Simulation summary

r2SCAN + harmonic transition-state theory run on ditantalum nitride (Ta2N) (P-31m), migration of the F interstitial, in the fastest direction, within the (001) plane, under 1 bar each of HF and H2, as if the solution stayed dilute and no compound formed (remark: not checked against measurements; reaching this path from the most stable site may cost more) finished: log₁₀[Φ/(atoms m⁻¹ s⁻¹)] at 100 °C = -27.2, log₁₀[Φ/(atoms m⁻¹ s⁻¹)] at 400 °C = -7.4, log₁₀[Φ/(atoms m⁻¹ s⁻¹)] at 800 °C = 1.8